transition-state theory on r2SCAN+rVV10 run on clean TiN(100) surface, reaction [C6H6N]* + MoO2Br2 → Br* + [C6H6N]MoO2Br at a full inhibitor layer of aniline (bound by aniline → C6H6N* + ½ H2; 4.5 per nm²), 1.78 nm² cell, gas at 10 Pa (remark: not checked against measurements; from a constrained structure, not a true saddle; in the adsorbed product the ligand only bridges to the surface; its electronic state is in doubt; other bonds change too; the top may be a constrained point on the way into the layer; with estimated vibrations) finished: log10 of the site-normalized net reaction rate in s⁻¹ at 250 °C, with competing channels neglected = -17.2, log10 of the site-normalized net reaction rate in s⁻¹ at 400 °C, with competing channels neglected = -13.8, log10 of the site-normalized net reaction rate in s⁻¹ at 550 °C, with competing channels neglected = -11.6
PBEsol (partly with r2SCAN force constants) + T-matrix and Boltzmann transport run on corundum (aluminum(III) oxide), Cu interstitial defect, charge +1, no free-carrier scattering, averaged over directions (remark: the same calculation in r2SCAN missed its lab check on dopants that give free carriers; the defect's scattering is probably a little low; rough, as an atom is too loosely held to be harmonic) finished: defect density required to reduce the lattice thermal conductivity by 10% at room temperature = 3.7e+19 cm⁻³, defect density required to reduce the lattice thermal conductivity by 50% at room temperature = 6.1e+20 cm⁻³
DD-PBE0 on HSE06 geometries run on monoclinic HfO2 [P21/c], interstitial C, charge +1, spin 1/2, about C1 symmetry finished: sum of C atomic spin populations = 0.61 electrons, sum of Hf atomic spin populations = 0.10 electrons, sum of O atomic spin populations = 0.29 electrons
r2SCAN ΔSCF on r2SCAN+rVV10 geometries run on Ru(0001) slab with an ordered (2×2) overlayer of O adatoms in threefold hcp positions (¼ monolayer), surface Ru atom (bonded to O and 9 Ru, and to O of the adsorbate; 1.1 Å below the adsorbate-free surface's top heavy atom; one of 2 alike) beside intact adsorbed HCHO, coverage 0.99 per nm² finished: BE(Ru 3d5/2) relative to the Fermi edge with single-line experimental calibration = 280.29 eV, ruthenium 3d5/2 core-electron binding energy shift (ΔCEBE) from the same level in the substrate = 0.29 eV, initial-state contribution to the Ru 3d5/2 core-level shift relative to the substrate peak = 0.32 eV, final-state (screening) contribution to the Ru 3d5/2 binding energy shift from the substrate line = -0.03 eV
PBEsol on r2SCAN+rVV10 geometries run on Pca2_1 Hf0.5Zr0.5O2 (110) slab in vacuum (8 cation layers), polar axis c, Hf and Zr in alternate planes, 2×1 cell, bare (remark: not checked against measurements) finished: specific surface energy (mean of both faces) = 1.59 J m-2, relative energy ΔE referenced to monoclinic P21/c bulk = 512.7 meV per cation, E(parent bulk) − E(monoclinic P21/c bulk) = 55.8 meV per cation, absolute vacuum-level difference between the two surfaces = 0.01 eV
ωB97X-D3(BJ) run on gaseous Ti(C5Me5)⁻, triplet, anion of: (pentamethylcyclopentadienyl)titanium (remark: a ground state's spin is unsure) finished: energy of zero-point vibrations = 6.024 eV
r2SCAN run on quartz (silicon(IV) oxide) [P3221], B–Sn defect pair (B_Si–Sn_Si), charge -1 (remark: such values missed their lab check) finished: O 1s binding energy shift relative to defect-free bulk in the initial-state approximation (single atom 0.8 Å from the defect centre) = -1.61 eV, O 1s binding energy shift relative to defect-free bulk in the initial-state approximation (single atom 1.9 Å from the defect centre) = -1.67 eV, O 1s binding energy shift relative to defect-free bulk in the initial-state approximation (single atom 2.5 Å from the defect centre) = -1.89 eV, initial-state O 1s ΔBE referenced to the defect-free host (1 atom, distance to defect center 2.6 Å, algebraic minimum over 2 nonequivalent sites at that distance) = -1.86 eV, O 1s BE(defective) − BE(pristine), initial state only, single atom, higher-valued of 2 kinds of site at 2.6 Å from the defect centre = -0.97 eV, O 1s binding energy shift relative to defect-free bulk in the initial-state approximation (single atom 2.9 Å from the defect centre) = -0.95 eV
PBEsol run on fcc Cu Σ51(551)[1-10] STGB (remark: not checked against measurements) finished: ideal work of separation = 3.01 J m-2
PBEsol run on Σ3 (112)[1-10] symmetric tilt CSL boundary in CsCl-type RuAl with Ru substituted by Cu, one solute atom per 0.87 nm² (remark: not checked against measurements) finished: change in Griffith work of interfacial separation per solute atom (Rice-Wang, negative if embrittling), solute at the energetically preferred site on either fracture surface = -0.98 eV
HSE06 on r2SCAN geometries run on cubic aluminium nitride [F-43m], four-layer hexagonal inclusion on (111), both faces together finished: potential energy offset for electrons across the fault, cation-face side minus anion-face side = 1.00 eV
PBEsol + Boltzmann transport with a constant mean free path run on B2 CdAu [Pm-3m], r2SCAN structure (remark: the same calculation in r2SCAN missed its lab check; the lattice has imaginary phonons at 295 K in one or more functionals; the mean Hall coefficient's sign depends on the scattering that is assumed) finished: ordinary low-field Hall coefficient RH at 295 K (negative for electrons) = 0.421 ×10⁻¹⁰ m³/C
rev-vdW-DF2 on r2SCAN+rVV10 geometries run on a-SiN:H ([H] = 20 at.%, cell composition Si44N62H26), reaction Si-H + H2S → Si-SH + H2 of one molecule with one Si-H bond, mean over 3 typical bonds (remark: the same calculation in r2SCAN+rVV10 missed its lab check on reaction energies; the glass is a bond-switching model) finished: final-state energy relative to the free reactant molecule and pristine glass (by-product in the gas phase, negative if exoergic) = -0.02 eV
B3LYP-D4/C-PCM run on third intermediate in the aqueous cleavage of the Si-N bond of Si(NH2)3-N(CH3)SiH3 (a cluster model of SiCN) by water (helped by H3PO4), 3 further explicit waters, etchant at 1 mol/L, associative path; at this point: adduct finished: Si–N distance to the leaving group = 1.719 Å, d(Si–O) of the new bond = 1.635 Å, angle between the newly bound group and the leaving group at the reaction center = 123 degrees
PBEsol ΔSCF on r2SCAN geometries run on rutile germanium(IV) oxide [P42/mnm], vacancy–H defect pair (V_Ge–H_i), charge -3, atom: O with 1 H at 0.99 Å and 2 Ge at 1.88 to 1.89 Å, 1.0 Å from the defect (remark: such values missed their lab check) finished: O 1s core-level shift relative to the perfect crystal = -0.15 eV
PBEsol (partly with r2SCAN force constants) + T-matrix and Boltzmann transport run on 3C-SiC [F-43m], Cd on Si's site, charge +1, 3 unpaired electrons, no free-carrier scattering, 1e20 defects/cm³ (remark: the same calculation in r2SCAN missed its lab check on dopants that give free carriers; the defect's scattering is probably a little low; leaves out scattering by the defect's spin or reorientation; may not be converged in the phonon mesh; from a small supercell, whose images affect the defect strongly; sensitive to a small gap between the defect's levels) finished: thermal conductivity (lattice part, 200 K) = 230 W/m-K, thermal conductivity (lattice part, 400 K) = 145 W/m-K, thermal conductivity (lattice part, 600 K) = 107 W/m-K
optB88-vdW//rev-vdW-DF2 run on O atom transfer from adsorbed WO2F to the Si-terminated (112) surface of tetragonal WSi2, leaving WOF* (remark: this method puts whole depositions too far uphill; the surface itself rearranges) finished: reaction energy with each species adsorbed separately = 0.05 eV
r2SCAN on r2SCAN+rVV10 geometries run on uncovered (111) face of CoSi2 with a terminal silicon–cobalt–silicon trilayer, Si atom (bonded to 2 N and 2 C) of intact adsorbed SiMe2(NMe2)2, coverage 0.91 per nm² (remark: the hole is probably overscreened in this small cell) finished: Q_Bader of Si (final state, incl. core-hole charge) = 2.15 e, Bader electrons gained by the adsorbate upon core-hole creation (overestimates the charge transfer) = 0.48
r2SCAN-D4//ωB97X-D3(BJ) run on I⁻ production by DEA to gas-phase AsOI with AsO as the neutral fragment (remark: not checked against measurements) finished: thermodynamic threshold energy at 0 K = -0.67 eV
TASK on r2SCAN geometries run on SiGe (space group F-43m) doped with 3.7×10²⁰ cm⁻³ N occupying 1.56% of the Ge sublattice, ordered alloy, periodic array of neutral dopants, at the undoped r2SCAN lattice, site symmetry 3m, no spin-orbit coupling (remark: not checked against measurements; one dopant per cell can't show mixed charge states) finished: no. of free carriers per dopant (host conduction or valence band) = 0.00
HSE06-D3(BJ)//r2SCAN+rVV10 run on β phase of the clean GaAs(001)-c(4×4) surface, neutral Al atom on Ga's site, 1.28 nm² cell (remark: r2SCAN+rVV10 missed its lab check) finished: segregation energy from the ninth atomic layer to the third atomic layer (negative if favourable) = 0.02 eV, segregation energy from the ninth atomic layer to the fifth atomic layer (negative if favourable) = -0.01 eV, segregation energy from the ninth atomic layer to the seventh atomic layer (negative if favourable) = 0.00 eV
PBEsol + Boltzmann transport with a constant relaxation time run on hexagonal SnPdSc [P-62c], r2SCAN structure (remark: the same calculation in r2SCAN missed its lab check on Hall coefficients for a constant mean free path; a component's sign depends on the scattering that is assumed; so anisotropic that a polycrystal's value can lie far from the mean) finished: ordinary Hall coefficient R0 at 295 K in a weak field parallel to a (negative for electron-like carriers) = -2.06 ×10⁻¹⁰ m³/C, initial slope dρ_H/dB of the ordinary Hall resistivity at 295 K for B ∥ c (negative if electron-like) = 9.85 ×10⁻¹⁰ m³/C, low-field ordinary Hall constant at 295 K, averaged over field directions (positive if hole-like) = 1.91 ×10⁻¹⁰ m³/C
LC-ωPBE-D3(BJ)/SMD//B3LYP-D4 run on aqueous cleavage of the Si-N bond of Si(OH)3-N(SiH3)2 (a cluster model of silicon nitride) by NH2OH (by its O), 3 further explicit waters, etchant at 1 mol/L, associative path (remark: this method missed its lab check; the change with temperature is unreliable; ωB97M-V's Si-N barriers are far below those from measured etch rates) finished: log10 of the reaction rate per bond in 1/s from the Eyring equation at 80 °C with 1 M etchant = -0.6
rev-vdW-DF2//r2SCAN+rVV10 run on MeSH adsorbed on bare Si(100), with buckled dimers (p(2×2)), coverage 0.85 per nm², reacted: split into CH3S (on Si) and H (on Si), 1 S-H bond opened (remark: the same calculation in r2SCAN+rVV10 missed its lab check; other products may be lower) finished: reactive adsorption energy from the gas (negative if exothermic) = -2.54 eV
r2SCAN+rVV10 run on H-terminated 4H-SiC(000-1), neutral N atom on Si's site, 0.98 nm² cell (remark: includes a rearrangement of the surface; the dopant has lost some of that site's bonds) finished: mean length of the N atom's bonds to the host (in the second atomic layer) = 1.53 Å, mean length of the N atom's bonds to the host (in the fourth atomic layer) = 1.58 Å
optB88-vdW//PBE0-D3(BJ) run on gas-phase reaction Al(CH3CH(CH2)CH3)2(iPr-amd) → AlH(CH3CH(CH2)CH3)(iPr-amd) + CH3C(CH2)CH3, iPr-amd: N,N'-diisopropylacetamidinate (remark: the same calculation in ωB97M-V missed its lab check on main-group barriers) finished: activation enthalpy of an individual reaction step at 298 K = 166.1 kJ mol⁻¹
r2SCAN+rVV10 run on Al–Sc co-doped polar o-phase HfO2 (Pca2_1) with Al on 3.12% and Sc on 3.12% of cation sites, compensated by vacancies on 1.56% of O sites, stress-free, one quasi-random Hf30AlScO63 cell, uniform polarization reversal with the polar and spacer layers swapping roles (remark: not checked against measurements; another path to the same state is lower) finished: ferroelectric switching barrier = 88.5 meV per formula unit
r2SCAN with semicore states run on amorphous multicomponent oxide with In, Ga and Zn cations in a mole ratio of 2:3:1, O atom (bonded to 1 In and 2 Ga at 1.85 to 2.12 Å), defect-free, quenched sample 1 (remark: such values missed their lab check; a learned potential made the glass) finished: ¹⁷O quadrupole coupling C_Q (eQV_zz/h) = 4.65 MHz
r2SCAN with semicore states run on amorphous multicomponent oxide with In, Ga and Zn cations in a mole ratio of 5:1:3, Ga atom (bonded to 4 O at 1.82 to 1.89 Å), defect-free, quenched sample 3 (remark: such values missed their lab check; a learned potential made the glass) finished: C_Q(⁷¹Ga) = 14.9 MHz
r2SCAN-D4//ωB97X-D3(BJ) run on product complex of the gas-phase protolysis Ir(MeCp)(chd) + HI → Ir(chd)I + MeCpH, singlet; MeCpH: 1-methylcyclopentadiene, chd: 1,3-cyclohexadiene (remark: not checked against measurements) finished: relative enthalpy at 298 K (vs. separated reactants) = -61.4 kJ mol⁻¹
B2GP-PLYP-D3(BJ)//ωB97X-D3(BJ) run on reaction NiF2(g) → NiF(g) + F(g) (remark: not checked against measurements) finished: bond dissociation energy D_0 = 4.69 eV
scalar-relativistic PBE0 run on isolated K⁰–Br⁰ atom pair, lowest electronic state found, relative to the separate atoms (remark: not checked against measurements) finished: interaction energy ΔE_int at 1.1 Å = 85.75 eV, interaction energy ΔE_int at 1.2 Å = 58.11 eV, interaction energy ΔE_int at 1.3 Å = 40.37 eV, interaction energy ΔE_int at 1.4 Å = 28.74 eV, interaction energy ΔE_int at 1.5 Å = 20.36 eV, interaction energy ΔE_int at 1.6 Å = 13.83 eV
r2SCAN+rVV10 run on monoclinic (P21/c) HfO2 with Gd on 6.25% of the cation sites and compensating vacancies on 1.56% of the O sites, stress-free, one quasi-random Hf30Gd2O63 cell (remark: not checked against measurements) finished: minimum pseudocubic lattice parameter = 5.135 Å, bpc (apc ≤ bpc ≤ cpc) = 5.192 Å, largest of the three pseudocubic cell lengths = 5.298 Å